Computed values

Compound & Space group & Case & Theory & Mean density of states in a window of roughly ±0.2 eV centred on E_F [states/eV per atom] \\
\hline
Ca2Zn2SiGe & No. 187 & (11-20) slab, slab thickness = 4.2 Å & DFT (PBEsol) & 0.253 \\